{"compound": "monoclinic TiV2O6", "space_group": "C2/m, #12", "method": "r²SCAN+U", "V/N [Å3/atom]": 11.7}
{"compound": "triclinic Co3O2(TeO3)", "space_group": "P-1, #2", "method": "r²SCAN+U+rVV10", "V/N [Å3/atom]": 12.4}